Simulation summary

Al6P2As3Sb (Cm, #8) by r2SCAN meta-GGA → reciprocal of the direction-averaged inverse hole effective mass 0.330 m0